Calculated properties

formula; space group; theory; remark; result
Cs4GaI5; I4; SG4; doubtful: it includes the strain energy of another functional's geometry; heat of formation -1.33 eV/atom
GaZn3Ba; I4mm; r²SCAN+D3(BJ); -; atomic volume 21.4 A^3/atom